LDA on r2SCAN+rVV10 geometries predicts that a polar o-phase (Pca21) ZrO$_{2}$ (001) film with 6 layers of metal ions and vacuum on both sides (P ∥ c, 1×2 supercell of area 53 Å², 2 OH⁻/H⁺ adsorbate pairs on the +/− polar faces, 1 Zn on Zr sites plus 1 V_O, dopants in the first cation layer at the − face) (remark: the same calculation in r2SCAN+rVV10 missed its lab check; the doped film is only metastable with the dopants in the middle; includes a rearrangement of a face with the dopants in the middle) has a ΔE$_{seg}$ from the slab center, negative if favorable of -1.162 eV per Zn. r2SCAN+rVV10 predicts that a polar o-phase (Pca21) Hf$_{0.5}$Zr$_{0.5}$O$_{2}$ (100) film with 6 layers of metal ions and vacuum on both sides (polar along c, Hf and Zr alternating plane by plane, 1×2 supercell, clean, 1 Zn replacing Hf and 1 missing O per 51 Å² cell, dopants placed in the subsurface cation layer of the face that had the lower vacuum level prior to doping) (remark: this method missed its lab check; the doped film is only metastable with the dopants in the middle; includes a rearrangement of a face with the dopants in the middle) has a ΔE$_{seg}$ from the slab center, negative if favorable of -0.536 eV per Zn.